- CoAgAl in I4mm: DFT (PBEsol) (remark: without LO-TO splitting) highest zone-center phonon frequency 315 cm⁻¹
- Sc2Ag2C in R-3m: PET-OMAD-S (machine-learned potential) (remark: without LO-TO splitting) highest zone-center phonon frequency 489 cm⁻¹
- ZrV2Ru3 in P4/mmm: SevenNet-0 (machine-learned potential) (remark: without LO-TO splitting) highest zone-center phonon frequency 258 cm⁻¹
- ZrCo2P2 in I4/mmm: MACE-MPA-0 (machine-learned potential) (remark: without LO-TO splitting) highest zone-center phonon frequency 410 cm⁻¹